Calculated properties

## LiNbO3-type zinc metastannate [R3c], carriers: electrons
PBEsol, with HSE06's band energies results
acoustic phonon contribution to electron resistivity (to the nearest 5%): 5 %
DOS effective mass m*d of electrons with HSE06 band energies: 0.24 m0

## BaCu2Se2 [I4/mmm]
PBEsol, with HSE06's band energies results
acoustic phonon contribution to electron resistivity (to the nearest 5%): 0.00 %
τm (electrons): 17 fs
μe (best axis, full e–ph matrix elements): 120 cm²/(V s)
absolute value of the Seebeck coefficient S at n = 10¹⁸ cm⁻³ (n-type, same model): 400 μV/K
DOS effective mass m*d of electrons with HSE06 band energies: 0.61 m0
μn in the basal plane of a hexagonal, trigonal or tetragonal structure: 120 cm²/(V s)

## Zn2Ga3RhO8 [R-3m], carriers: electrons
PBEsol, with HSE06's band energies results
acoustic phonon contribution to electron resistivity (to the nearest 5%): 0.00 %
DOS effective mass m*d of electrons with HSE06 band energies: 0.30 m0

## ε-indium(III) sulfide
PBEsol, with HSE06's band energies results
acoustic phonon contribution to electron resistivity (to the nearest 5%): 0.00 %
τm (electrons): 61 fs
μe (best axis, full e–ph matrix elements): 940 cm²/(V s)
absolute value of the Seebeck coefficient S at n = 10¹⁸ cm⁻³ (n-type, same model): 180 μV/K
DOS effective mass m*d of electrons with HSE06 band energies: 0.11 m0
μn in the basal plane of a hexagonal, trigonal or tetragonal structure: 940 cm²/(V s)